{"formula": "Co5Ni", "sg": "P-62m", "case": "(10-10) surface, 14.8 Å film", "xc": "DFT-PBEsol", "surface energy [J/m2]": 3.0}
{"formula": "cubic ScCo₄Zn", "sg": "F4̄3m", "case": "neutral vacant Zn site (VZn), periodic cell with 24 atoms", "xc": "DFT-r2SCAN", "density of states within about 0.4 eV of the Fermi level [states/eV per atom]": 0.861, "spin polarisation near the Fermi level [%]": -57.66, "net spin moment of the cell [μB]": 23.38, "largest spin moment on one atom [μB]": 1.810}
{"formula": "tetragonal MgIrSn", "sg": "P4/nmm", "xc": "DFT-PBEsol", "lattice constant a [Å]": 4.265, "lattice constant c [Å]": 6.348, "density [g/cm³]": 9.640, "mean distance to the nearest neighbour [Å]": 2.728, "mean distance from Ir to its 12 nearest neighbours [Å]": 2.828}
{"formula": "hexagonal SrHf₃As₄", "sg": "P6₃/mmc", "case": "Ti-on-Hf substitution (TiHf) (site 2 of 2), 1 of 18 replaced", "xc": "DFT-HSE06", "density of states within about 0.4 eV of the Fermi level [states/eV per atom]": 0.293}